Computed values

amorphous InGaZnO₄, H atom (neighbours Zn at 1.75 Å (which has 4 O); nearest O at 2.52 and 2.56 Å) with the most spin in its sphere at interstitial H (charge 0; as H on metal; nearest metals Zn at 1.8 Å, Zn at 2.3 Å, In at 3.2 Å, Ga at 3.2 Å and In at 3.3 Å) / HSE06 on r2SCAN geometries (remark: a learned potential made the glass; the structure isn't a minimum in HSE06; this form is never the stable one in HSE06) / isotropic hyperfine constant A_iso of ¹H 1108 MHz / ¹H A-tensor principal value (smallest by absolute value) 1105 MHz / ¹H HFCC (intermediate-magnitude principal component) 1108 MHz / ¹H HFCC (largest-magnitude principal component) 1111 MHz